First-principles data

Calculations on the elementary step CH3CHO* + * → CH3CO* + H* on W(110) with harmonic transition-state theory on RPBE//rev-vdW-DF2 yield a log10 of the forward rate constant in s⁻¹ (200 °C) of 11.6, a log10 of the forward rate constant in s⁻¹ (300 °C) of 11.9, a log10 of the forward rate constant in s⁻¹ (400 °C) of 12.2, a log10 of the backward rate constant in s⁻¹ (300 °C, per site at unit coverages) of 5.1 and a log10 of the reaction probability per collision from the gas (300 °C) of 0.0.
With RPBE, we obtain for a lone Au ad-atom on Ru(0001) (remark: the same calculation in r2SCAN+rVV10 missed its lab check on metal adatoms) an adsorption energy from the free atom (negative if bound) of -2.755 eV.